compound; space group; case; functional; rms displacement u_rms of atoms from their lattice sites [Å]; maximum principal strain across cells, referenced to the volume-matched perfect crystal, with an uncertainty of up to 2 percentage points [%]
Al; Fm-3m; randomly placed Pt atoms on Al sites, 12.0 per 100 lattice sites; PBEsol; 0.11; 0.7